Formula & Space group & Case & Theory & Result \\
\hline
Ca4BiTe2I & I4/mmm & tin substituting for bismuth (Sn_Bi), 1 in 4 & MACE-MPA-0 (machine-learned potential) & substitution energy 1.0 eV \\
Ca6Zn5Sn(001) surface & Immm & 7.7 Å film & r2SCAN & surface energy 0.8 J/m² \\